DFT results

According to SCAN, SnSi11 [C222] has a calculated energy gap of 0.00 eV.
At the DFT-PBE level, orthorhombic IrMoO5 [Amm2, No. 38] ((001) biaxial strain, ε∥ = +1.6%, ε⊥ = 0) shows a calculated energy gap of 0.00 eV.